crystal	space group	case	functional	remark	principal component of A(¹⁷O) with the smallest absolute value [MHz]	¹⁷O HFC principal value Aii (second largest in magnitude) [MHz]	principal component of A(¹⁷O) with the largest absolute value [MHz]	core-polarisation term of the isotropic ¹⁷O HFCC [MHz]
monoclinic HfO2	P21/c, monoclinic	Ir(Hf), charge +2, spin 3/2, about C1 symmetry, nucleus: O with 1 Ir at 1.88 Å and 2 Hf at 2.29 to 2.33 Å, 1.88 Å from the atom with the most spin	HSE	the ground state is unsure	-9.03	10.1	-31.9	16.4
alpha-Al2O3	R-3c, rhombohedral	La(Al)-Cu(i) complex, charge 0, spin 1/2, about C1 symmetry, nucleus: O with 3 Al at 1.77 to 1.87 Å and 1 La at 2.18 Å, 2.38 Å from the atom with the most spin	HSE	this charge is never the stable one	-86.2	-86.8	-118	7.00
monoclinic ZrO2	P21/c	Cl on O's site next to N on O's site, charge +3, spin 1/2, on the O site with 3 Zr at a mean 2.09 Å and the O site with 3 Zr at a mean 2.09 Å, about C1 symmetry, nucleus: O with 3 Zr at 2.09 to 2.19 Å, 2.68 Å from the atom with the most spin	HSE	-	0.88	1.26	-9.76	2.82